Computed values

Formula & Symmetry & Theory & Remark & Result \\
\hline
LaScMoO6 & P312 & r2SCAN meta-GGA & signs depend on the cell's orientation & r22 3.58 pm/V; r41 -1.38 pm/V \\
SrAl2Te4 & I422 & r2SCAN and r2SCAN+rVV10 & signs depend on the cell's orientation & r41 -0.11 pm/V \\